Calculated properties

LAK ΔSCF on r2SCAN geometries predicts that an O atom (neighbours Ga at 1.91 Å (which has 4 O), Ga at 1.94 Å (4 O), Zn at 2.04 Å (4 O), In at 2.28 Å (5 O); 3.13 Å from the defect) at an O vacancy holding one H (charge +1; as H on metal; the missing O was bonded to 2 In and 2 Zn; nearest metals In at 1.9 Å, Zn at 2.0 Å, Zn at 2.2 Å, In at 3.0 Å and Ga at 3.0 Å) in a-In–Ga–Zn–O with cation ratio In:Ga:Zn = 1:1:4 (remark: not checked against measurements; a learned potential made the glass; without the cell's charged background, about 0.2 eV higher per unit of positive charge) has an O 1s chemical shift in binding energy, referenced to the average of all O sites in the defect-free film of 0.82 eV. HSE06 ΔSCF on r2SCAN geometries predicts that an O atom (neighbours Zn at 2.00 Å (which has 5 O), Zn at 2.02 Å (4 O), Zn at 2.16 Å (5 O), In at 2.18 Å (5 O); 2.75 Å from the defect) at an O vacancy (charge 0; the missing O was bonded to 3 In; nearest metals In at 1.8 Å, In at 1.9 Å, In at 2.2 Å, Zn at 3.4 Å and Zn at 3.5 Å) in amorphous In-Zn oxide (In:Zn = 5:1) (remark: not checked against measurements; a learned potential made the glass; it may ionize in a larger cell; includes a lasting rearrangement of the glass) has an O 1s chemical shift in binding energy, referenced to the average of all O sites in the defect-free film of -0.25 eV. r2SCAN ΔSCF on HSE06 geometries gives an O atom (bonded to 2 Ge at 1.69 to 1.88 Å with an angle of 122°; 1.9 Å from the defect's centre; 5.3 Å into the amorphous GeO2 from the interface) at a Ge dangling bond (backed by three O) (charge -1; 3.4 Å into the amorphous GeO2 from the interface) in a stack of GeO₂-covered Ge(001) (remark: atoms' shifts narrowly missed their lab check; one small model of the interface) an O 1s chemical shift relative to the same atom in the absence of the defect of -1.89 eV. r2SCAN ΔSCF on HSE06 geometries gives an O atom (bonded to 2 Si at 1.63 to 1.66 Å with an angle of 137°; 3.3 Å from the defect's centre; 0.8 Å into the amorphous SiO2 from the interface) at interstitial H (charge 0; spin moment 1 μB; 2.0 Å into the amorphous SiO2 from the interface) in a stack of SiO2 on Si(111) (remark: atoms' shifts narrowly missed their lab check; one small model of the interface; the mean of any spin-split line; a bond of the stack has broken) an O 1s binding energy shift relative to the average inside the defect-free amorphous SiO₂ of -1.11 eV. PBEsol ΔSCF on r2SCAN+rVV10 geometries predicts that an O atom (in CHO2; bonded to C, and to Ga of the surface; one of 2 alike) of reacted HCOOH (split into CHO2 (on Ga) and H (on N)) on pristine GaN(101̄0) (surface coverage 1.01 nm⁻²) (remark: not checked against measurements; other products may be lower) has an E_B(O 1s) − E_B(O 1s, O bonded to C in HCOOH gas) of -1.21 eV. r2SCAN ΔSCF gives an O atom (neighbours Zn at 1.95 Å (which has 4 O), Ga at 1.95 Å (5 O), Ga at 2.02 Å (5 O), Zn at 2.03 Å (4 O)) in a-In–Ga–Zn–O with cation ratio In:Ga:Zn = 1:2:1 (pristine, quenched model 8) (remark: not checked against measurements; a learned potential made the glass) an O 1s chemical shift in binding energy, referenced to the average of all O sites in the defect-free film of 0.74 eV. r2SCAN ΔSCF gives an O atom (neighbours Zn at 1.79 Å (which has 3 O), Zn at 1.91 Å (4 O), Zn at 1.91 Å (4 O); 3.02 Å from the defect) at an O vacancy (charge 0; the missing O was bonded to 1 Ga and 2 Zn; nearest metals Ga at 1.5 Å, Zn at 1.5 Å, Zn at 2.2 Å, Zn at 3.2 Å and Zn at 3.6 Å) in amorphous ternary oxide containing gallium and zinc in a mole ratio of 1 to 5 (remark: not checked against measurements; a learned potential made the glass) an O 1s chemical shift in binding energy, referenced to the average of all O sites in the defect-free film of -0.46 eV. r2SCAN ΔSCF predicts that an O atom (neighbours Ga at 1.81 Å (which has 4 O), Ga at 1.91 Å (5 O), Zn at 1.99 Å (4 O)) in amorphous ternary oxide containing gallium and zinc in a mole ratio of 2 to 1 (pristine, quenched model 4) (remark: not checked against measurements; a learned potential made the glass) has an O 1s chemical shift in binding energy, referenced to the average of all O sites in the defect-free film of -0.20 eV. r2SCAN ΔSCF on HSE06+D3(BJ) geometries predicts that an O atom (bonded to 2 Hf at 1.93 to 1.98 Å with an angle of 109°; 3.0 Å from the defect's centre; 1.2 Å into the amorphous HfO2 from the interface) at an O dangling bond (backed by one Hf) with Cl in place of the O (charge 0; 1.2 Å into the amorphous HfO2 from the interface) in a stack of amorphous HfO2 on monolayer WSe2 (remark: atoms' shifts narrowly missed their lab check; one small model of the interface) has an O 1s binding energy shift relative to the average inside the defect-free amorphous HfO₂ of -0.93 eV. HSE06 ΔSCF gives an O atom (bonded to 1 H at 0.98 Å, 2 Zn at 2.04 to 2.06 Å and 1 In at 2.22 Å; bonded to the added H; 5.1 Å into the amorphous InGaZnO4 from the other interface) at an O vacancy with added 2 H (charge +4; 6.0 Å into the amorphous InGaZnO4 from the interface) in a stack of amorphous SiO2 on amorphous InGaZnO4 (remark: atoms' shifts narrowly missed their lab check; one small model of the interface; includes a wider rearrangement of the stack; an unsure alignment; the passivant doesn't stay bonded at the defect) an O 1s binding energy shift relative to the average inside the defect-free amorphous InGaZnO₄ of 1.78 eV. LAK ΔSCF on r2SCAN geometries predicts that an O atom (neighbours In at 2.06 Å (which has 4 O), In at 2.15 Å (6 O), In at 2.29 Å (6 O); 2.64 Å from the defect) at interstitial H (charge -1; as H on metal; nearest metals Zn at 1.8 Å, In at 2.0 Å, In at 2.1 Å, Zn at 2.9 Å and Zn at 2.9 Å) in amorphous In-Zn oxide (In:Zn = 1:2) (remark: not checked against measurements; a learned potential made the glass; usually not the lowest form at this charge; includes a lasting rearrangement of the glass; without the cell's charged background, about 0.2 eV higher per unit of positive charge) has an O 1s chemical shift in binding energy, referenced to the average of all O sites in the defect-free film of -0.76 eV. r2SCAN ΔSCF predicts that the lanthanum–vacancy complex (La_{Al}–V_{Al}) in corundum (aluminium oxide) (charge -3, atom: O with 2 Al at 1.72 to 1.80 Å and 1 La at 2.06 Å, 2.0 Å from the defect) (remark: such values missed their lab check) has a change in oxygen 1s binding energy from its perfect-crystal value of -2.61 eV, an O 1s initial-state CLS vs. defect-free bulk of -2.50 eV and a final-state relaxation contribution to the O 1s BE shift from the perfect-lattice value of -0.11 eV. HSE06 ΔSCF on r2SCAN geometries gives the sodium–zinc complex (Na_{Cu}–Zn_{Cu}) in cuprite (dicopper oxide) (charge -1, atom: O with 3 Cu at 1.84 to 1.91 Å, 1 Zn at 2.05 Å and 1 Na at 2.48 Å, 2.1 Å from the defect) (remark: such values missed their lab check) a change in oxygen 1s binding energy from its perfect-crystal value of -1.17 eV. PBEsol ΔSCF on HSE06 geometries gives an added O atom (bonded to 1 H at 0.96 Å and 2 Al at 1.84 to 1.98 Å; 0.7 Å into the amorphous Al2O3 from the interface) at an As dangling bond (backed by one Al, one Ga and one In) with added OH (charge -2; 0.1 Å into the In0.5Ga0.5As from the interface) in a stack of Al₂O₃ on In₀.₅Ga₀.₅As(001) with As termination (remark: atoms' shifts narrowly missed their lab check; one small model of the interface; the alloy is an ordered stand-in; the passivant doesn't stay bonded at the defect; the defect has rebonded away from its first site) an O 1s binding energy shift relative to the average inside the defect-free amorphous Al₂O₃ of -0.53 eV, an initial-state O 1s CLS vs. the mean line of the defect-free a-Al₂O₃ interior of -0.39 eV and a core-hole screening part of the oxygen 1s XPS peak shift from the mean position inside the defect-free amorphous Al₂O₃ layer of -0.14 eV. PBEsol ΔSCF on r2SCAN+rVV10 geometries gives an O atom (in C9H21O3Ti; bonded to C and Ti, and to Hf of the surface; one of 2 alike) of the adsorbed product of the step O-H* + Ti(OiPr)4 → O-Ti(OiPr)3* + iPrOH on hydroxylated m-HfO₂(1̄11) slab with 2.3 singly coordinated and 2.3 bridge-bonded OH groups per nm² of surface (surface coverage 0.76 nm⁻²) (remark: not checked against measurements; the product may have lower forms) an O 1s BE shift vs. O bound to C and Ti in TTIP vapor of 0.10 eV. r2SCAN ΔSCF predicts that the O atom (of those within 4 Å) whose 1s level changes most at an O vacancy (charge +2) in amorphous InGaZnO₄ with a low mass density of 4.75 g cm⁻³ (remark: not checked against measurements; a learned potential made the glass; without the cell's charged background, about 0.2 eV higher per unit of positive charge; some sites aren't minima in HSE06; some sites include a lasting rearrangement of the glass) has an average O 1s binding energy of the 6 sites bonded to 1 In and 2 Ga minus the average for O in the defect-free film of 0.72 eV. HSE06 ΔSCF on r2SCAN geometries gives an O atom (neighbours Zn at 1.95 Å (which has 4 O), In at 2.01 Å (6 O), In at 2.06 Å (6 O); 2.41 Å from the defect) at an O vacancy with one H 3.6 Å away (charge -1; as H on metal; the missing O was bonded to 3 In and 1 Ga; the metals nearest to the vacant site are Zn at 1.5 Å, Ga at 1.6 Å, In at 2.5 Å, Zn at 2.8 Å and Zn at 3.5 Å) in a-In–Ga–Zn–O with cation ratio In:Ga:Zn = 3:1:2 (remark: not checked against measurements; a learned potential made the glass; it may ionize in a larger cell; metals trap two of the electrons, and in HSE06 such forms are almost never as stable as charge +1; without the cell's charged background, about 0.2 eV higher per unit of positive charge) an O 1s chemical shift in binding energy, referenced to the average of all O sites in the defect-free film of -0.99 eV. r2SCAN ΔSCF on r2SCAN+rVV10 geometries gives an O atom (in C4CoO4; bonded to C, and to Si of the surface) of reacted Co2(CO)8 (split into 2 × C4CoO4 (on Co and Si)) on Si-terminated bare CoSi₂(111) surface (outermost trilayer Si-Co-Si) (surface coverage 0.91 nm⁻²) (remark: not checked against measurements; other products may be lower) a ΔE_B(O 1s) + Φ(adsorbate-free surface), relative to the average over 6 O bonded to C in gaseous Co₂(CO)₈ of -2.59 eV, an initial-state part of the O 1s shift (relative to O bonded to C in gaseous Co2(CO)8, a mean over 6 such atoms, after adding the adsorbate-free surface's work function) of -0.04 eV and a final-state (screening) part of the O 1s shift (relative to O bonded to C in gaseous Co2(CO)8, a mean over 6 such atoms, after adding the adsorbate-free surface's work function) of -2.55 eV. HSE06 ΔSCF on r2SCAN geometries gives an O atom (neighbours Zn at 2.03 Å (which has 5 O), In at 2.08 Å (6 O), Zn at 2.08 Å (4 O), In at 2.10 Å (4 O); 3.17 Å from the defect) at an O vacancy holding one H (charge -1; as H on metal; the missing O was bonded to 1 In, 1 Ga and 1 Zn; nearest metals Ga at 1.5 Å, In at 1.9 Å, Zn at 2.4 Å, Ga at 3.4 Å and Ga at 3.6 Å) in a-In–Ga–Zn–O with cation ratio In:Ga:Zn = 2:1:1 (remark: not checked against measurements; a learned potential made the glass; it may ionize in a larger cell; metals trap two of the electrons, and in HSE06 such forms are almost never as stable as charge +1; without the cell's charged background, about 0.2 eV higher per unit of positive charge) an O 1s chemical shift in binding energy, referenced to the average of all O sites in the defect-free film of 0.19 eV. LAK ΔSCF on r2SCAN geometries gives an O atom (neighbours Zn at 2.01 Å (which has 5 O), Zn at 2.07 Å (4 O), In at 2.11 Å (5 O), Zn at 2.13 Å (5 O)) in a-In–Ga–Zn–O with cation ratio In:Ga:Zn = 3:1:1 (pristine, quenched model 8) (remark: not checked against measurements; a learned potential made the glass) an O 1s chemical shift in binding energy, referenced to the average of all O sites in the defect-free film of -0.44 eV. HSE06 ΔSCF on r2SCAN+rVV10 geometries predicts that a surface O atom (bonded to 4 La; 0.7 Å below the adsorbate-free surface's top heavy atom) beside intact adsorbed aniline on La₂O₃(0001) (hexagonal phase, clean surface) (surface coverage 0.83 nm⁻²) (remark: its lab check passed, but had no case like this; the substrate's O line converged slowly; a little less sure, as it converged slowly) has an O 1s chemical shift referenced to the substrate's own O 1s line of -0.16 eV. r2SCAN ΔSCF gives the calcium–fluorine complex (Ca_{Ga}–F_{O}) in monoclinic gallia (charge 0, on the O site with 3 Ga at 1.84 to 1.94 Å and the Ga site with 6 O at 1.94 to 2.07 Å, atom: O with 2 Ga at 1.79 to 1.80 Å and 1 Ca at 2.15 Å, 2.1 Å from the defect) (remark: such values missed their lab check) an O 1s binding energy shift with respect to the corresponding site in the pristine bulk of -0.73 eV, an O 1s core-level binding energy shift relative to the average over O sites in the perfect crystal of -0.61 eV, an initial-state term of ΔE_B(O 1s) (defective minus perfect crystal, same site) of -0.87 eV and a ΔE_B(O 1s) due to final-state effects (vs. the same site in the pristine host) of 0.14 eV. r2SCAN ΔSCF gives the cadmium–oxygen complex (Cd_{Ga}–O_{P}) in GaP (gallium(III) phosphide) (charge 0, atom: O with 3 Ga at 2.06 Å and 1 Cd at 2.59 Å, part of the defect) (remark: such values missed their lab check; one k-point can split like atoms by about 0.3 eV) an O 1s XPS chemical shift vs. O on the P site (q = +1) of -0.12 eV, an initial-state component of the O 1s XPS chemical shift, referenced to oxygen substituting for phosphorus in the +1 charge state of -0.04 eV and a final-state contribution to the O 1s core-level shift relative to O on the P site in charge state +1 of -0.08 eV. HSE06 ΔSCF predicts that an O atom (bonded to 4 Hf at 2.05 to 2.80 Å; 3.6 Å from the defect's centre; 3.4 Å into the amorphous HfO2 from the interface) at an O vacancy with added 2 F (charge 0; 0.2 Å into the amorphous HfO2 from the interface) in a stack of amorphous HfO₂ on an amorphous InGa₃Zn₂O₈ substrate (remark: atoms' shifts narrowly missed their lab check; one small model of the interface; includes a wider rearrangement of the stack; a lower structure may be missing) has an O 1s chemical shift relative to the same atom in the absence of the defect of -0.50 eV. LAK ΔSCF on r2SCAN geometries predicts that an O atom (of a hydroxyl; neighbours Ga at 1.86 Å (which has 4 O), Zn at 2.02 Å (4 O); H at 0.986 Å; 0.99 Å from the defect) at interstitial H (charge +1; as a hydroxyl; nearest metals Ga at 2.3 Å, Ga at 2.3 Å, Zn at 2.4 Å, Ga at 2.7 Å and Zn at 3.0 Å) in amorphous ternary oxide containing gallium and zinc in a mole ratio of 1 to 1 (remark: a learned potential made the glass; includes a lasting rearrangement of the glass; without the cell's charged background, about 0.2 eV higher per unit of positive charge) has an O 1s chemical shift in binding energy, referenced to the average of all O sites in the defect-free film of 1.27 eV. HSE06 ΔSCF on r2SCAN geometries predicts that an O atom (of a hydroxyl; neighbours Zn at 1.94 Å (which has 4 O), In at 2.13 Å (3 O); H at 0.979 Å; 0.98 Å from the defect) at interstitial H (charge -1; as a hydroxyl; nearest metals Zn at 2.6 Å, In at 2.7 Å, Ga at 2.8 Å, Zn at 2.8 Å and In at 2.8 Å) in a-In–Ga–Zn–O with cation ratio In:Ga:Zn = 5:1:6 (remark: a learned potential made the glass; it may ionize in a larger cell; metals trap two of the electrons, and in HSE06 such forms are almost never as stable as charge +1; without the cell's charged background, about 0.2 eV higher per unit of positive charge) has an O 1s chemical shift in binding energy, referenced to the average of all O sites in the defect-free film of 0.73 eV. HSE06 ΔSCF on r2SCAN+rVV10 geometries gives an O atom (bonded to C and Ta; one of 5 alike) of intact adsorbed Ta(OEt)5 on SiO₂(101) (α-cristobalite, single SiOH: 4.9 nm⁻²) (surface coverage 0.61 nm⁻²) (remark: not checked against measurements) a core-level O 1s binding-energy shift (relative to O bonded to C and Ta in gaseous Ta(OEt)5) of -0.20 eV. LAK ΔSCF on r2SCAN geometries predicts that an O atom (neighbours Ga at 1.86 Å (which has 5 O), Ga at 1.87 Å (5 O), In at 2.18 Å (5 O); 3.97 Å from the defect) at interstitial H (charge -1; as H on metal; nearest metals In at 1.8 Å, In at 1.9 Å, Ga at 2.8 Å, In at 3.1 Å and In at 3.4 Å) in amorphous ternary oxide containing indium and gallium in a mole ratio of 3 to 1 (remark: not checked against measurements; a learned potential made the glass; usually not the lowest form at this charge; without the cell's charged background, about 0.2 eV higher per unit of positive charge) has an O 1s chemical shift in binding energy, referenced to the average of all O sites in the defect-free film of 0.26 eV. PBEsol ΔSCF on r2SCAN+rVV10 geometries predicts that an O atom (bonded to W, and to 3 Mo of the surface) of intact adsorbed WOCl4 on uncovered (110) face of molybdenum (surface coverage 0.89 nm⁻²) (remark: not checked against measurements; partly dissociated, with a bond stretched by over 18%; at best metastable, as a reacted form is lower) has an O 1s binding energy shift relative to O bonded to W in gas-phase WOCl₄ (work function of the adsorbate-free surface added) of -3.02 eV. PBEsol ΔSCF on r2SCAN geometries gives an O atom (bonded to 1 Ti at 1.91 Å and 2 Zr at 2.01 to 2.13 Å; 2.5 Å from the defect's centre; 1.9 Å into the orthorhombic Hf0.5Zr0.5O2 from the electrode's outer plane that the polarization points away from) at interstitial O (1.5 Å into the orthorhombic Hf0.5Zr0.5O2 from the electrode's outer plane that the polarization points away from) in a stack of orthorhombic Hf₀.₅Zr₀.₅O₂ thin film between (111)-oriented TiN electrodes, with 5.6 additional oxygen atoms per square nanometer (remark: atoms' shifts narrowly missed their lab check; one small model of the interface; the oxide has a head-to-head domain wall; includes a wider rearrangement of the stack; atoms move off their sites; the shift's zero is unsure by a few tenths of an eV) a ΔBE O 1s vs. the mean reference line at 3 to 5.5 Å from the metal in pristine o-Hf₀.₅Zr₀.₅O₂ of -1.52 eV, an initial-state part of the O 1s shift (relative to the mean line 3 to 5.5 Å from the metal in the orthorhombic Hf0.5Zr0.5O2 without the defect) of -1.17 eV and a final-state (screening) part of the O 1s shift (relative to the mean line 3 to 5.5 Å from the metal in the orthorhombic Hf0.5Zr0.5O2 without the defect) of -0.35 eV. HSE06 ΔSCF on r2SCAN geometries gives an O atom (neighbours Ga at 1.88 Å (which has 4 O), Zn at 2.06 Å (4 O), Zn at 2.12 Å (5 O), In at 2.25 Å (6 O)) in a-In–Ga–Zn–O with cation ratio In:Ga:Zn = 5:1:3 (pristine, quenched model 6) (remark: not checked against measurements; a learned potential made the glass) an O 1s chemical shift in binding energy, referenced to the average of all O sites in the defect-free film of 0.30 eV. LAK ΔSCF on r2SCAN geometries gives an O atom (bonded to 2 Hf at 1.92 to 2.12 Å and 1 Mg at 1.95 Å; bonded to the added Mg; 3.4 Å into the monoclinic HfO2(001) from the electrode's outer plane) at Mg on Hf's site (2.9 Å into the monoclinic HfO2(001) from the electrode's outer plane) in a stack of Ti₃AlC(001)/m-HfO₂(001)/Ti₃AlC(001) MIM structure (remark: atoms' shifts narrowly missed their lab check; one small model of the interface; the stack's own moments are left out; the shift's zero is unsure by a few tenths of an eV) a ΔE_B(O 1s) with respect to the mean E_B 3 to 5.5 Å from the metal in monoclinic HfO₂(001) without the defect of -0.69 eV.